AgCu₂In (F-43m) / DFT-PBEsol / lowest zone-center optical phonon frequency (negative if imaginary): 115.6 cm⁻¹
ordered Ge₀.₅Si₀.₅O₂ (P-42₁m), on the lattice of SnSiO4 / DFT-PBE / lowest zone-center optical phonon frequency (negative if imaginary): 83.20 cm⁻¹
WZ InP / PBE+D3(BJ) / lowest zone-center optical phonon frequency (negative if imaginary): 47.79 cm⁻¹
cubic HfO₂ (Fm-3m) / SCAN (remark: doubtful) / lowest zone-center optical phonon frequency (negative if imaginary): 232.3 cm⁻¹
ordered AlSb₀.₂₅P₀.₇₅ (P-43m), +2% uniaxial strain along [001] / DFT-PBE / lowest zone-center optical phonon frequency (negative if imaginary): 101.7 cm⁻¹
WSe₂, freestanding sheet, +0.5% biaxial strain in its plane / GFN1-xTB (tight binding) / lowest zone-center optical phonon frequency (negative if imaginary): 179.6 cm⁻¹
PTaO₄ (Cmmm) / MACE-MPA-0 (machine-learned potential) / lowest zone-center optical phonon frequency (negative if imaginary): -287.0 cm⁻¹
Mn₃Ni (Pm-3m) / DFT-PBEsol (remark: doubtful) / lowest zone-center optical phonon frequency (negative if imaginary): 60.30 cm⁻¹
ordered RuGe₀.₇₅Si₀.₂₅ (R3) / PET-MAD-S 1.6 (machine-learned potential) / lowest zone-center optical phonon frequency (negative if imaginary): 108.4 cm⁻¹
ordered Hf₀.₅Ti₀.₅N (Pmmn) / DFT-PBE / lowest zone-center optical phonon frequency (negative if imaginary): 121.1 cm⁻¹
HfSi5C3Ge3 (Pm) / PET-OMat-S (machine-learned potential) / lowest zone-center optical phonon frequency (negative if imaginary): -41.31 cm⁻¹
ZnTe (P6₄22), +2.25% biaxial strain in the (0001) plane, other dimensions held / DFT-r2SCAN / lowest zone-center optical phonon frequency (negative if imaginary): 50.49 cm⁻¹